Compound  Space group  Method  Theoretical density [g/cm^3]  Nearest-neighbor distance averaged over all atoms [Å]  Lattice parameter a [Å]  Length of lattice vector c [Å]  ⟨d⟩ from the Co site to its 8 NNs [Å]
CoIn3  P63/mmc  PBEsol  7.283  2.566  8.602  2.871  2.642